La6GeTe3S2 (space group C2/m), (010) surface, 19.3 Å film / LDA (remark: doubtful: it includes the strain energy of another functional's geometry) / surface energy 0.93 J/m2
Pb1 Se2 (space group Pa3̄, #205), (1 1 0)-oriented surface, 5.1 Å film / SevenNet-l3i5 (machine-learned potential) / surface energy 0.16 J/m2
SrCuGa2Al (space group I-4m2), (100) surface, 4.2 Å film / r2SCAN / surface energy 1.00 J/m2
Cd1 Ge1 O6 Te1 (space group P312, #149), (112̄0)-oriented surface, 7.6 Å film / r2SCAN / surface energy 1.48 J/m2
Al1 Rh5 Ti4 (space group P4/mmm, #123), (1 1 0)-oriented surface, 4.1 Å film / PET-OMAD-S (machine-learned potential) / surface energy 1.94 J/m2
Rh1 Ta2 (space group I4/mcm, #140), (1 0 0)-oriented surface, 12.5 Å film / PBEsol / surface energy 2.84 J/m2
Co3 Fe2 (space group R3̄m, #166), (101̄1)-oriented surface, 4.2 Å film / MEAM (force field) (remark: not the ground state) / surface energy 2.24 J/m2
Co6 Hf1 Si6 (space group P6/mmm, #191), (101̄1)-oriented surface, 3.7 Å film / PBEsol / surface energy 2.29 J/m2
Cu2 Ga1 La1 Sn1 (space group P4/nmm, #129), (1 0 0)-oriented surface, 8.7 Å film / HISS (remark: doubtful: it includes the strain energy of another functional's geometry) / surface energy 1.27 J/m2
MoCoSi (space group F-43m), (110) surface, 3.9 Å film / PET-OMat-S (machine-learned potential) / surface energy 1.97 J/m2
Co1 Mg1 Rh1 Si1 (space group F4̄3m, #216), (1 1 0)-oriented surface, 8.2 Å film / vdW-DF3-opt2 (remark: doubtful: it includes the strain energy of another functional's geometry) / surface energy 1.64 J/m2
O6 Si2 Zr1 (space group C2/c, #15), (0 0 1)-oriented surface, 7.6 Å film / r2SCAN / surface energy 1.70 J/m2
B1 C3 Sc3 (space group P4/mmm, #123), (1 1 0)-oriented surface, 7.0 Å film / HSE06 (remark: doubtful: it includes the strain energy of another functional's geometry) / surface energy 1.20 J/m2
Ag1 In2 P1 Se2 (space group I4̄m2, #119), (1 0 0)-oriented surface, 8.4 Å film / PBEsol / surface energy 0.47 J/m2
BaY3Ru (space group Pmma), (001) surface, 13.3 Å film / PET-MAD-S 1.6 (machine-learned potential) / surface energy 0.55 J/m2
Au1 Hf1 N1 (space group Pmmn, #59), (0 1 0)-oriented surface, 10.1 Å film / PBEsol / surface energy 1.64 J/m2